Calculated properties

With DFT (PBEsol), we obtain for a (100) slab of Au2Bi2Ge [P-1] (7.9-Å-thick slab) a vacuum work function of 4.12 eV.